KSr2NSe [P4/mmm] by DFT-PBEsol (remark: without LO-TO splitting) → maximum zone-center phonon frequency (no LO-TO splitting) 348 cm^-1
Ru2RhPt [P2/m] by DFT-PBEsol (remark: doubtful: the average over energy may be far from the value at the Fermi level itself, and can even change the other way) → near-Fermi-level density of states (DOS, window half-width ≈ 0.2 eV) 1.200 states/eV per atom
tetragonal LaSc2InN4 [No. 139] by DFT-r2SCAN → electron effective mass 0.38 m₀
orthorhombic TaCo5 [No. 65] by MACE-MPA-0 (machine-learned potential) → lowest zone-centre optic mode frequency (negative when imaginary) 117.2 cm^-1
tetragonal AuPt2Zn [No. 119], -1% biaxial strain in the (001) plane by rVV10 → theoretical band gap Eg 0.0 eV
tetragonal Ba2FeO2F2 [No. 139] by PBEsol+SOC → theoretical band gap Eg 0.0 eV
rhombohedral Na4RaP2 [No. 166], -3% uniaxial strain along [1-100] by N12-SX → theoretical band gap Eg 1.4 eV
orthorhombic ZrRuIrAl [No. 44] by DFT-PBEsol → volume 15 Å³/atom